Calculated properties

r²SCAN predicts that Ta2WTc [Fm-3m] has a volume per atom of 16.4 Å³/atom. r²SCAN predicts that GaCr(BO3)2 [R-3] has a bulk modulus B_0 of 215 GPa.